Calculated properties

Within DFT-PBEsol, orthorhombic Cu$_4$In$_4$Se$_5$S$_3$ in #44 is found to have a CuInS$_2$–CuInSe$_2$ mixing energy (P$\bar{4}$m2 endmembers as reference) of 5.767 meV atom⁻¹.